Simulation summary

With r2SCAN, we obtain for a neutral magnesium-on-calcium antisite (17-fold site) in In8Mg3Ca3 (C2/m) (relative to the pure elements, supercell of 28 atoms) a formation energy of 1.78 eV.